crystal & case & theory & remark & log10 uptake rate on Ru(0001) minus log10 uptake rate on HfO$_{2}$ at 150 °C & log10 uptake rate on Ru(0001) minus log10 uptake rate on HfO$_{2}$ at 250 °C & log10 uptake rate on Ru(0001) minus log10 uptake rate on HfO$_{2}$ at 350 °C \\
\hline
clean Ru(0001) compared with amorphous HfO$_{2}$ with an OH density of 6.7 nm⁻² & initial uptake of tetrakis(dimethylamido)hafnium after the inhibitor diethyl sulfide (100 Pa; a full layer wherever it stays), under 10 Pa of precursor & transition-state theory on r²SCAN+rVV10 (no better than guessing on published processes) & this method missed its lab check on sticking probabilities; first steps on ideal surfaces, not a film's selectivity; one patch of a glass that a learned potential made; this approach missed its lab check on selectivity; uptake on Ru(0001) is rough & -12.0 & -11.7 & -11.5 \\